| formula | case | method | remark | result |
|---|---|---|---|---|
| a-InGaZnO (In:Ga:Zn = 1:4:1) | O atom (bonded to 1 In and 2 Ga at 1.90 to 2.18 Å), defect-free quenched configuration #5 | LAK on r2SCAN geometries | such values missed their lab check; a learned potential made the glass | electric quadrupole coupling constant C_Q of the O-17 nucleus 4.16 MHz |
| α-cristobalite SiO2(101) with a single-silanol density of 4.9 nm⁻² | reaction O-H* + Sn(iPr)(NMe2)3 → O-Sn(iPr)(NMe2)2* + HNMe2 (first ligand exchange), 1.63 nm² supercell | RPBE//r2SCAN+rVV10 | not checked against measurements | E_ads before reaction (negative = bound) 0.14 eV; reaction energy at the best site found, after byproduct desorption and relative to the separated reactants -0.49 eV |
| CH3CHI adsorbed on Ru(0001) precovered with 2.9 CH2CHCH2 per nm² | 1.02 nm² cell | optB88-vdW//rev-vdW-DF2 | the same calculation in rev-vdW-DF2 missed its lab check on clean surfaces; an adsorbed state may be short-lived | E_f [CH4(g)/HI(g)/H2(g) reference] 0.97 eV; coverage-induced change in adsorption energy from the clean surface (positive if weaker) -1.03 eV |
| perovskite-phase BaZrO3 with 1 lanthanum and 1 lithium co-substituted for barium in every 8 formula units | most stable configuration found, fully relaxed, Pm symmetry, pseudocubic a ≤ b ≤ c, clamped single-domain values at 0 K | DFT (PBEsol) | not checked against measurements; seems to include a switch that may be irreversible; the cell is polar, so this may be a frozen ferroelectric's response | effective k value along c over ±1 MV/cm 108; dielectric polarization induced by a c-axis bias of 1 MV/cm of the stiffer polarity 7.98 μC/cm2; W_st at 1 MV/cm (along c, stiffer sense) 4.07 J/cm³; P(1 MV/cm) − P(0) along c in the softer sense 11.05 μC/cm2; U_stored (E = 1 MV/cm, E ∥ c, softer polarity) 4.81 J/cm³ |
| O interstitial near the interface of noncrystalline SiO2 on noncrystalline InGaZnO4 (model 2) | within amorphous SiO2, 1.9 Å off interface 2, attached to 1 O in charge state q = +1, to 1 In and 1 Si in charge state q = -2 | HISS | one site in one model; a metastable level in HSE06; includes a wider rearrangement of the stack; the defect moves or rebonds away from this site; not converged with the cell's size; the same calculation in HSE06 missed its lab check | thermodynamic charge-state transition energy (0/-1) measured from the valence band top of amorphous InGaZnO4 2.23 eV; thermodynamic charge-state transition energy (-1/-2) measured from the valence band top of amorphous InGaZnO4 1.60 eV |
| the reaction CoH(PF3)4* → CoH(PF3)3* + PF3* on Co/Si-terminated CoSi(100) precovered with 5.1 CH3 per nm² | 1.56 nm² cell | optB88-vdW//rev-vdW-DF2 | the same calculation in rev-vdW-DF2 missed its lab check on clean surfaces' barriers; only an estimate, as no saddle converged | E_TS relative to the gas-phase reactant 0.33 eV |
| amorphous GaZnO_x (Ga/Zn = 5/1) | O atom (bonded to 3 Ga; 3.49 Å from the defect) at interstitial H (charge -1; as a hydroxyl; nearest metals Ga at 2.3 Å, Ga at 2.4 Å, Ga at 2.6 Å, Zn at 2.7 Å and Ga at 3.1 Å) | HSE06 on r2SCAN geometries | such values missed their lab check; a learned potential made the glass; metals trap two of the electrons | electric quadrupole coupling constant C_Q of the O-17 nucleus 5.28 MHz |
| first transition state in the aqueous cleavage of the Ge-Cl bond of Ge(OH)3-Cl by HCl | 3 further explicit waters, etchant at 1 mol/L, its parts already together, associative path; at this point: Ge-Cl forms | B3LYP-D4/C-PCM | - | interatomic distance r(Ge-Cl) for the bond to the departing group 2.197 Å; imaginary frequency magnitude 54 cm^-1; incipient Ge–Cl bond length 2.754 Å; entering group–reaction centre–leaving group angle 178 degrees |